rev-vdW-DF2 predicts that atomic N on the Al-terminated θ-CuAl2(001) surface (the most weakly bound atom of an adsorbed layer of 5.5 N atoms/nm² (4 per cell), with the others left on the surface, most stable site) has a largest atomic displacement in the host lattice caused by all the cell's nitrogen atoms together of 0.87 Å and a host-lattice strain energy per cell due to all N atoms of 1.25 eV.
rev-vdW-DF2 predicts that subsurface interstitial F under the Si-terminated CoSi2(111) surface (2.0 F atoms/nm², most stable site 2.58 to 5.16 Å deep) has a max. host atom displacement of 0.60 Å and an elastic energy of the host crystal of 2.53 eV.